- YbC6 (P63/mmc), -1.5% biaxial strain in the (0001) plane: PET-OMat-S (machine-learned potential) strain energy per atom 11.67 meV/atom, average of the two in-plane principal stresses (tension taken as positive) -12.98 GPa
- WMoGeSi3 (Amm2), -1.5% uniaxial strain along [001]: DFT (PBE) volume 14 Å3/atom
- Sb$_{2}$Se$_{3}$ (antimony selenide), 2D form, ε = +4% along the shortest lattice translation, zero transverse strain: DFT (PBEsol) hole effective mass m$_{h}$* harmonically averaged over directions 0.749 m0, strain energy per atom 8.678 meV/atom, uniaxial stress (tension positive) 1.743 N/m
- TaVO5 (Pmm2), +4.5% shear strain between [010] and [001]: r2SCAN meta-GGA effective mass of electrons 2.26 m0
- Al$_{2}$RuBiO$_{6}$ (No. 146), at 5 GPa: DFT (PBE) electronic density of states near the Fermi level (within about 0.2 eV) 0.422 states/eV per atom, spin polarization near E$_{F}$ -93.59 %, largest local spin magnetic moment μ$_{spin}$ 0.728 Bohr magnetons
- NbTa$_{2}$Si$_{3}$C$_{6}$ (No. 156): DFT (PBE) electronic density of states near the Fermi level (within about 0.4 eV) 0.330 states/eV per atom
- ZrCa$_{6}$O$_{8}$ (No. 225): DFT (PBEsol) (remark: doubtful) hole effective mass m$_{h}$* harmonically averaged over directions 1.380 m0
- ZnSiN$_{2}$ (zinc silicon nitride) (No. 33), keeping the ZnGeN$_{2}$ lattice: DFT (PBEsol) computed direct band gap 2.954 eV